Calculated properties

According to HSE06 ΔSCF on r2SCAN+rVV10 geometries, a C atom (in CHF2; bonded to H and 2 F, and to C of the surface) of reacted CF2 (turned into CHF2 (with H from the slab, on C)) on α-cristobalite SiO2(101) with 2.4 OSiMe3 and 2.4 OH per nm² (coverage 0.61 per nm²) (remark: its lab check passed, but had no case like this; one of several forms of this termination; other products may be lower) has a core-level C 1s binding energy (from the vacuum level of the adsorbate-free surface, calibrated to one measured line) of 295.06 eV.